DFT results

formula & space group & functional & average distance from As to its 6 nearest neighbors [Å] \\
\hline
ordered Ta$_{0.5}$Nb$_{0.5}$As & Cm, monoclinic & r²SCAN & 2.623 \\